DFT results

Pd$_{5}$InSe$_{2}$ in No. 139 by r2SCAN+rVV10 → mean net atomic charge of Pd from Bader analysis -0.12 e, mean net atomic charge of In from Bader analysis 0.85 e, mean net atomic charge of Se from Bader analysis -0.12 e
BaSr$_{5}$Po$_{6}$ in No. 12 by r2SCAN+rVV10 → mean net atomic charge of Ba from Bader analysis 1.36 e, mean net atomic charge of Sr from Bader analysis 1.46 e, mean net atomic charge of Po from Bader analysis -1.45 e
C6H14Bi2I8N2O4S2 in P21 by r2SCAN+rVV10 → mean net atomic charge of I from Bader analysis -0.48 e
Y$_{3}$Mg$_{3}$Pd$_{2}$Cu in No. 189 by DFT-r2SCAN → mean net atomic charge of Y from Bader analysis 1.55 e, mean net atomic charge of Mg from Bader analysis 1.27 e, mean net atomic charge of Pd from Bader analysis -2.72 e, mean net atomic charge of Cu from Bader analysis -3.03 e
Cu$_{5}$Al$_{2}$Te$_{7}$ in No. 5 by r2SCAN+rVV10 → mean net atomic charge of Cu from Bader analysis 0.22 e, mean net atomic charge of Al from Bader analysis 1.94 e, mean net atomic charge of Te from Bader analysis -0.71 e
Li$_{2}$AgVS$_{4}$ in No. 111 by r2SCAN+rVV10 → mean net atomic charge of Li from Bader analysis 0.88 e, mean net atomic charge of Ag from Bader analysis 0.42 e, mean net atomic charge of V from Bader analysis 1.57 e, mean net atomic charge of S from Bader analysis -0.94 e
SrCo$_{2}$GeN in No. 63 by DFT-r2SCAN → mean net atomic charge of Sr from Bader analysis 1.40 e, mean net atomic charge of Co from Bader analysis 0.20 e, mean net atomic charge of Ge from Bader analysis -0.47 e, mean net atomic charge of N from Bader analysis -1.34 e
BaCa2LaPt in P4/mmm by DFT-r2SCAN → mean net atomic charge of Ba from Bader analysis 0.59 e, mean net atomic charge of Ca from Bader analysis 1.15 e, mean net atomic charge of La from Bader analysis 0.12 e, mean net atomic charge of Pt from Bader analysis -3.01 e
CsAgTiTe3 in P21/m by r2SCAN+rVV10 → mean net atomic charge of Cs from Bader analysis 0.76 e, mean net atomic charge of Ag from Bader analysis 0.06 e, mean net atomic charge of Ti from Bader analysis 1.54 e, mean net atomic charge of Te from Bader analysis -0.79 e
Sc$_{8}$Co$_{2}$Ru in No. 12 by DFT-r2SCAN → mean net atomic charge of Sc from Bader analysis 1.22 e, mean net atomic charge of Co from Bader analysis -3.05 e, mean net atomic charge of Ru from Bader analysis -3.64 e
C$_{14}$H$_{17}$ClN$_{2}$O$_{3}$ in No. 2 by r2SCAN+rVV10 → mean net atomic charge of C from Bader analysis 0.28 e, mean net atomic charge of H from Bader analysis 0.08 e, mean net atomic charge of O from Bader analysis -1.19 e, mean net atomic charge of N from Bader analysis -0.68 e, mean net atomic charge of Cl from Bader analysis -0.29 e
CrNi$_{3}$Rh$_{4}$ in No. 51 by DFT-r2SCAN → mean net atomic charge of Cr from Bader analysis 0.98 e, mean net atomic charge of Ni from Bader analysis 0.13 e, mean net atomic charge of Rh from Bader analysis -0.34 e